Ta$_{2}$CSn [#166] / vdW-DF2 / frequency of the lowest Γ-point optical mode (negative values denote imaginary frequencies): 54.55 cm^-1
CuSrO$_{6}$I [#149] / optB88-vdW+U / net spin moment: 0.22 μB/atom
Pb3SnTe4 [P4/mmm] / GGA-PBEsol / average volume per atom: 32.9 A^3/atom
Zn$_{4}$Ca [#139] / r²SCAN / out-of-plane (c-axis) ρλ product: 10.36 10⁻¹⁶ Ω m²